First-principles data

Ta2Ru (space group P-3m1)
functional: SevenNet-l3i5 (machine-learned potential)
formation energy: -0.26 eV per atom